r2SCAN run on La3LuCo2Sn5 (Cm) finished: Lu–neighbour distance averaged over the 10 closest atoms = 3.259 Å, La–neighbour distance averaged over the 10 closest atoms = 3.349 Å
r2SCAN run on monoclinic LaLu3Co2Sn5 (#8) finished: Lu–neighbour distance averaged over the 10 closest atoms = 3.209 Å, La–neighbour distance averaged over the 10 closest atoms = 3.325 Å